DFT results

formula & space group & case & method & remark & result \\
\hline
CoO₆WZn₂ & R3 & - & r2SCAN+U & - & constant-volume specific heat capacity at 298 K 0.414 J/(g K) \\
SrNb2O4 & Pbcm & - & DFT (r2SCAN) & - & enthalpy of formation -2.89 eV per atom \\
SrPuO4 & C2/m & - & DFT (r2SCAN) & may be too low, without LO-TO splitting & maximum phonon frequency 738 cm^-1 \\
Sr$_{3}$GaN$_{3}$ & No. 176 & at 600 K & DFT (r2SCAN) & - & lattice contribution to the thermal conductivity parallel to a 2.3 W/(m K); κ$_{L}$,b 2.3 W/(m K); lattice thermal conductivity along the c axis 3.3 W/(m K) \\